Computed values

When the second transition state in the aqueous cleavage of the Ge-O bond of Ge(OGeH3)2(OH)-OGeH3 (a cluster model of GeO2) by H3PO4 (3 further explicit waters, etchant at 1 mol/L, associative path; at this point: 2 H transfers) is calculated with ωB97M-V/SMD//B3LYP-D4, the Ge-O Wiberg bond order (bond to the leaving group) is 0.57, the intrinsic atomic orbital charge on the central Ge is 1.69 e and the intrinsic atomic orbital charge on the leaving O is -0.91 e.
When an Ag-for-Ti substitution in rutile titanium dioxide in P42/mnm (charge -3, atom: O with 2 Ti at 1.82 to 1.85 Å and 1 Ag at 2.27 Å, 2.3 Å from the defect) is calculated with HSE06 ΔSCF on r²SCAN geometries (remark: such values missed their lab check), the core-level O 1s binding-energy shift (relative to the perfect crystal) is -0.43 eV.
When an O atom (neighbours Ga at 1.86 Å (which has 5 O), Zn at 1.96 Å (4 O), Ga at 1.98 Å (5 O), Ga at 2.22 Å (4 O); 2.44 Å from the defect) at interstitial H (charge -1; as H on metal; nearest metals Ga at 1.6 Å, Zn at 2.4 Å, Ga at 2.8 Å, Zn at 2.9 Å and Ga at 3.0 Å) in amorphous indium gallium zinc oxide with an atomic ratio of In:Ga:Zn = 1:4:1 is calculated with HSE06 ΔSCF on r²SCAN geometries (remark: not checked against measurements; a learned potential made the glass; usually not the lowest form at this charge; without the cell's charged background, about 0.2 eV higher per unit of positive charge), the core-level O 1s binding-energy shift (relative to its element's mean in the defect-free film) is 0.02 eV.
When the recoil ejection of F from the surface of initially bare Si(100), with buckled dimers (p(2×2)), then modified (added F: 16.9 per nm²) (kick along the outward normal to the F atom, which has 1 F-Si bond to the surface and is outermost, 1.18 nm² cell at 0 K) is calculated with r²SCAN molecular dynamics (remark: not checked against measurements; may be off, as the trajectory didn't conserve energy well), the outward kinetic energy left to the F3Si once it has escaped (estimated after a recoil of 4.419 eV) is 0.06 eV.
When interstitial H in non-crystalline Ga2O3 (simulation cell of 180 atoms, sample ID 3) is calculated with HSE06 + transition-state theory with r²SCAN prefactors (remark: a learned potential made the glass; the activation energy is too high, to judge by measurements), the log10 of the defect's diffusivity in cm²/s (charge +1, at 100 °C) is -14.4, the log10 of the defect's diffusivity in cm²/s (charge +1, at 200 °C) is -11.8, the log10 of the defect's diffusivity in cm²/s (charge +1, at 300 °C) is -10.2 and the log10 of the defect's diffusivity in cm²/s (charge +1, at 400 °C) is -9.1.
When MoO2Cl2 adsorbed on bare Cu(110) (coverage 0.93 per nm², intact) is calculated with vdW-DF2 (remark: the same calculation in r2SCAN+rVV10 missed its lab check; partly dissociated, with a bond stretched by over 18%; at best metastable, as a reacted form is lower in r2SCAN+rVV10), the adsorption energy (negative if bound) is -1.05 eV.
When gaseous Rh(O2CH) (name: (formato)rhodium) is calculated with G0W0@ωB97X-D3(BJ)//ωB97X-D3(BJ) (remark: not checked against measurements), the binding energy of occupied level 1 (counted from the highest, with levels of like energy grouped) is 9.0 eV, the binding energy of occupied level 2 (counted from the highest, with levels of like energy grouped) is 9.3 eV, the binding energy of occupied level 3 (counted from the highest, with levels of like energy grouped) is 9.9 eV, the binding energy of occupied level 4 (counted from the highest, with levels of like energy grouped) is 10.2 eV, the binding energy of occupied level 5 (counted from the highest, with levels of like energy grouped) is 10.6 eV and the binding energy of occupied level 6 (counted from the highest, with levels of like energy grouped) is 10.8 eV.
When an O vacancy near the interface of amorphous La2O3 on amorphous SiO2 (3.1 Å into the amorphous La2O3 from interface 1) is calculated with HISS (remark: one site in one model; one charge is only metastable; the glass itself may hold the carrier; the same calculation in HSE06 missed its lab check), the transition level above valence band of amorphous La2O3 (-1/-2) is 5.40 eV.
When a C atom (bonded to 3 H and C) of gaseous N,N'-dimethylacetamidine (HMe-amd) (gas phase, single molecule) is calculated with all-electron r²SCAN ΔSCF on r²SCAN+rVV10 geometries, the core-level C 1s binding-energy shift (relative to C bonded to 4 H in gaseous CH4) is 0.06 eV.
We ran r²SCAN molecular dynamics on the recoil ejection of F from the surface of clean Al(110) + 4.4 F/nm² (topmost F, bonded to 1 surface Al atom, initial velocity along the outward normal, 0.90 nm² supercell, T = 0 K) (remark: not checked against measurements) and found that its outward kinetic energy left to the F once it has escaped (estimated after a recoil of 8.506 eV) is 0.24 eV and its outward kinetic energy left to the F once it has escaped (estimated after a recoil of 10.17 eV) is 2.24 eV.
We ran transition-state theory with Eckart tunneling on ωB97M-V//ωB97X-D3(BJ) on the gas-phase protolysis WH2Cp2 + PH3 → WH2(PH2)Cp + CpH (remark: this method missed its lab check on rates) and found that its log10 of the reaction probability per collision (100 °C, high-pressure limit) is -31.4, its log10 of the reaction probability per collision (200 °C, high-pressure limit) is -25.6, its log10 of the reaction probability per collision (300 °C, high-pressure limit) is -21.9 and its log10 of the reaction probability per collision (400 °C, high-pressure limit) is -19.2.
When an O interstitial near the Al2SiO5/GaN(0001) interface (GaN(000-1) N-face/amorphous Al2SiO5, interface 2, 4.6 Å into the Al2SiO5, bonds to 2 Al + 1 O (q = 0), to 2 Al (q = -2)) is calculated with TASK (remark: one site in one model; a metastable level in HSE06; includes a wider rearrangement of the stack; the defect moves or rebonds away from this site; its depth differs with its charge; the same calculation in HSE06 missed its lab check), the transition level above valence band of GaN (-1/-2) is 0.12 eV.
When hydrogen interstitial defect in amorphous In-W-Zn oxide of metal composition In:W:Zn = 3:1:2 (site-averaged, EF at the CBM, relative to ½H2) is calculated with HISS (remark: a learned potential made the glass; not checked against measurements; single trapped electrons weren't searched, and may be lower in hybrids), the formation energy (charge +1) is -0.12 eV, the formation energy (charge -1) is -0.60 eV and the formation energy (charge -1, counting only the hydride at -1) is -0.07 eV.
We ran HSE06 ΔSCF on r²SCAN geometries on a C-for-P substitution paired with antisite P on the In sublattice in zinc-blende indium phosphide in F-43m (charge +1, atom: In with 1 C at 2.36 Å and 3 P at 2.57 to 2.63 Å, 2.4 Å from the defect) (remark: such values missed their lab check, which had only other elements; one k-point can split like atoms by about 0.3 eV) and found that its core-level In 3d binding-energy shift (relative to the perfect crystal) is 0.31 eV.
When the reaction Fe(acac)* + 2 F* → Fe vacancy + FeF2(acac)(g) at a top Fe atom (originally bonded to 5 F) on 5-fold site on the FeF3(01-12) surface (A = 1.33 nm² per surface cell) is calculated with RPBE//r²SCAN+rVV10 (remark: not checked against measurements), the desorption energy of the etch product is 1.71 eV.
We ran r²SCAN+rVV10 on a Ni atom (in C5H5Ni; bonded to 5 C, and to N of the surface) of reacted NiCp2 (split into C5H5Ni (on N) and C5H5 (on Ti)) on clean TiN(100) (coverage 0.86 × 10¹⁴ cm⁻²) (remark: other products may be lower) and found that its shortest bond length Ni-C is 2.11 Å, its longest bond length Ni-C is 2.13 Å, its bond length Ni-N (to the surface) is 1.81 Å and its height above the adsorbate-free surface's top heavy atom is 1.7 Å.
When Mg on Sc's site next to a vacancy of Sc in cubic Sc2O3 in Ia-3 (in the lowest form on its migration path) is calculated with HSE06 (remark: the pair may not be bound; a rival form or path lies close; not checked against measurements), the lowest principal value of the elastic dipole (positive if it expands the crystal) (charge -4, Fermi level at the valence band top) is 10.7 eV, the middle principal value of the elastic dipole (positive if it expands the crystal) (charge -4, Fermi level at the valence band top) is 11.7 eV and the highest principal value of the elastic dipole (positive if it expands the crystal) (charge -4, Fermi level at the valence band top) is 19.1 eV.
When an O vacancy holding one H (charge 0; as H on metal; the missing O was bonded to 2 In, 1 Ga and 1 Zn; nearest metals Zn at 2.1 Å, In at 2.2 Å, In at 2.2 Å, Ga at 2.2 Å and Zn at 3.4 Å) in amorphous indium gallium zinc oxide with an atomic ratio of In:Ga:Zn = 2:1:3 is calculated with HSE06 (remark: not checked against measurements; a learned potential made the glass), the energy relative to the mean of the two neighbouring charge states (positive if this form is never stable) is 2.29 eV.
When O3* on Rh(211) at an acac precoverage of 1.7 nm⁻² (1.78 nm² cell, acac: acetylacetonate) is calculated with optB88-vdW//rev-vdW-DF2 (remark: the same calculation in rev-vdW-DF2 missed its lab check on clean surfaces; an adsorbed state may be short-lived; only a state on top of the layer, and a chemisorbed one may have been missed; it may split as it lands), the adsorption energy (negative if bound) is -0.68 eV.
When Al- and Nb-codoped o-HfO2 (Pca2₁), Al at 6.25% and Nb at 6.25% of the cation sublattice (film orientation (001), biaxial strain -2%, one Hf28Al2Nb2O64 SQS, switching path: uniform, via Pbcm, oxygen through the cation planes) is calculated with r²SCAN+rVV10, the volume per cation site (at the transition state) is 31.51 Å³ and the theoretical band gap (at the transition state) is 3.5 eV.
When the ligand transfer F* + AlCl(CH3)2 → CH3* + AlFCl(CH3), which hands CH3 to a top In atom (originally bonded to 6 F; already with 1 CH3 in place of as many F) on InF3(01-12) surface (A = 1.17 nm² per surface cell) is calculated with rev-vdW-DF2//r²SCAN+rVV10 (remark: not checked against measurements), the adsorption energy before reaction (negative if bound) is -2.14 eV and the reaction energy (from the separated reactants to the separated products, in the surface's lowest form found) is -0.30 eV.
We ran PBEsol ΔSCF on r²SCAN+rVV10 geometries on an S atom (in F3S; bonded to 3 F, and to Ge of the surface) of reacted SF6 (split into F3S (on Ge), F (on Ge) and 2 × F (on Si)) on buckled-dimer Si0.5Ge0.5(100)p(2×2) surface without adsorbates (coverage 0.82 × 10¹⁴ cm⁻²) (remark: its lab check passed, but had no case like this; one random arrangement of the alloy; other products may be lower; less sure, as electrons probably drifted into a level that the hole pulls down) and found that its core-level S 2p3/2 binding energy (from the vacuum level of the adsorbate-free surface, calibrated to one measured line) is 170.90 eV.
We ran PBEsol + defect scattering theory on Ru at an interstitial site paired with a missing Al atom in Al3Ni2 in P-3m1 (vacancy on the 1a Al site, in a hole beside the vacant site) (remark: not checked against measurements) and found that its residual resistivity in the dilute limit (averaged over directions) is 29.1 μΩ cm per at.%.
When a W-for-Al substitution in wurtzite aluminum nitride (charge 0, spin 3/2, about Cs symmetry, nucleus: Al with 4 N at 1.88 to 1.89 Å, 3.23 Å from the atom with the most spin) is calculated with r²SCAN on HSE06 geometries (remark: the ground state is unsure), the quadrupole coupling eQVzz/h of ²⁷Al is 2.35 MHz and the net spin on the atom (in its Voronoi cell) is 0.019 electrons.